Calculated properties

Within PBE, ZrYS₂ in R3̄m (at 3 GPa) is found to have a lattice parameter along the a axis of 3.773 Å, a c of 18.39 Å, a crystallographic density D_x of 5.368 g/cm3, an average nearest-neighbor distance ⟨d_NN⟩ of 2.644 Å, a smallest first-neighbour distance of yttrium of 2.703 Å and a distance from Y to its farthest first-shell neighbor of 2.703 Å.
VFeBa₂O₆ in Pmm2 (-2.4% uniaxial strain along [100]) was studied in PBEsol, where its lattice parameter along the a axis equals 3.785 Å, its unit-cell edge length b equals 8.142 Å, its c equals 4.023 Å, its crystallographic density D_x equals 6.396 g/cm3, its average nearest-neighbor distance ⟨d_NN⟩ equals 2.026 Å and its smallest first-neighbour distance of vanadium equals 1.705 Å.
VHfO₄ in Pmc2₁ (+1% uniaxial strain along [001]) was studied in LDA, where its lattice parameter along the a axis equals 3.814 Å, its unit-cell edge length b equals 9.021 Å, its c equals 5.886 Å, its crystallographic density D_x equals 4.812 g/cm3, its average nearest-neighbor distance ⟨d_NN⟩ equals 1.855 Å and its smallest first-neighbour distance of hafnium equals 1.906 Å.
AlGaInN₃ in P3m1 (+2.4% uniaxial strain along [11-20]) was studied in PBEsol, where its lattice parameter along the a axis equals 3.266 Å, its c equals 16.01 Å, its crystallographic density D_x equals 5.606 g/cm3, its average nearest-neighbor distance ⟨d_NN⟩ equals 1.949 Å, its smallest first-neighbour distance of gallium equals 1.924 Å and its distance from Ga to its farthest first-shell neighbor equals 2.003 Å.
Within PBEsol, Sn₂NiPdAg₄ in P4̄m2 is found to have a lattice parameter along the a axis of 4.269 Å, a c of 7.359 Å, a crystallographic density D_x of 10.32 g/cm3, an average nearest-neighbor distance ⟨d_NN⟩ of 2.748 Å, a smallest first-neighbour distance of silver of 2.772 Å and a distance from Ag to its farthest first-shell neighbor of 3.022 Å.
Within PBE, Ni₂PtCoSi₄ in Pm is found to have a lattice parameter along the a axis of 5.240 Å, a unit-cell edge length b of 3.379 Å, a c of 5.831 Å, a crystallographic density D_x of 7.781 g/cm3, an average nearest-neighbor distance ⟨d_NN⟩ of 2.314 Å and a conventional unit cell angle β of 90.15 °.
Within PBE+U, Ba2Mn3Pd7O14 in C2/m is found to have a lattice parameter along the a axis of 10.61 Å, a unit-cell edge length b of 6.306 Å, a c of 10.87 Å and a conventional unit cell angle β of 91.10 °.
SiO₂ in C2/c (-2.25% biaxial strain in the (001) plane) was studied in PBE, where its lattice parameter along the a axis equals 8.751 Å, its unit-cell edge length b equals 4.887 Å, its crystallographic density D_x equals 2.243 g/cm3, its average nearest-neighbor distance ⟨d_NN⟩ equals 1.630 Å, its smallest first-neighbour distance of oxygen equals 1.624 Å and its distance from O to its farthest first-shell neighbor equals 1.638 Å. Measurements on unstrained SiO2 (hexagonal) find a density of 2650 kg/m³ (298 K).
Nb2W5 in C2/m (+1% uniaxial strain along [100]) was studied in PBEsol, where its lattice parameter along the a axis equals 9.636 Å, its unit-cell edge length b equals 4.483 Å, its c equals 5.264 Å, its crystallographic density D_x equals 16.23 g/cm3, its average nearest-neighbor distance ⟨d_NN⟩ equals 2.741 Å and its smallest first-neighbour distance of niobium equals 2.744 Å.
NiPdRu₆Si₄ in Pm (-0.75% biaxial strain in the (001) plane) was studied in PBE, where its lattice parameter along the a axis equals 5.251 Å, its unit-cell edge length b equals 3.980 Å, its c equals 7.507 Å, its crystallographic density D_x equals 9.354 g/cm3, its average nearest-neighbor distance ⟨d_NN⟩ equals 2.436 Å and its smallest first-neighbour distance of nickel equals 2.467 Å.
wurtzite ZnTe in P6₃mc was studied in PBEsol, where its lattice parameter along the a axis equals 4.279 Å, its c equals 7.043 Å, its crystallographic density D_x equals 5.740 g/cm3, its average nearest-neighbor distance ⟨d_NN⟩ equals 2.626 Å, its smallest first-neighbour distance of zinc equals 2.626 Å and its distance from Zn to its farthest first-shell neighbor equals 2.631 Å. In the lab, it shows a = 4.31, c = 7.09 Å (hexagonal high-temperature form, high-temperature form, above 430 C). In the lab, ZnTe (zincblende, F-43m) shows a density of 5.636 g/cm³.
SnPdEu₄ in F4̄3m was studied in PBE+U, where its lattice parameter along the a axis equals 14.79 Å.
AlCo₄SiO₈ in F4̄3m (+1.2% uniaxial strain along [111]) was studied in PBE, where its lattice parameter along the a axis equals 8.227 Å, its crystallographic density D_x equals 4.996 g/cm3, its average nearest-neighbor distance ⟨d_NN⟩ equals 1.812 Å, its smallest first-neighbour distance of oxygen equals 1.677 Å, its distance from O to its farthest first-shell neighbor equals 1.783 Å and its average strain perpendicular to the loading direction equals -0.394 %.
InScN₂ in R3̄m (+0.8% biaxial strain in the (0001) plane) was studied in PBEsol, where its lattice parameter along the a axis equals 3.274 Å, its c equals 15.48 Å, its crystallographic density D_x equals 6.508 g/cm3, its average nearest-neighbor distance ⟨d_NN⟩ equals 2.270 Å, its smallest first-neighbour distance of indium equals 2.328 Å and its distance from In to its farthest first-shell neighbor equals 2.328 Å.
ZnGaInO₄ in R3m (+0.8% biaxial strain in the (0001) plane) was studied in PBE, where its lattice parameter along the a axis equals 3.383 Å, its c equals 25.91 Å, its crystallographic density D_x equals 6.089 g/cm3, its average nearest-neighbor distance ⟨d_NN⟩ equals 2.012 Å, its smallest first-neighbour distance of indium equals 2.222 Å and its distance from In to its farthest first-shell neighbor equals 2.228 Å. As measured, ZnGaInO4 (amorphous) has a density of 5.9 g/cm³ (film, X-ray reflectivity).
Within LDA, a sheet of HfSSe is found to have a lattice parameter along the a axis of 3.619 Å, an average nearest-neighbor distance ⟨d_NN⟩ of 2.551 Å and a geometric thickness (center to center of the outermost atoms) of 2.996 Å.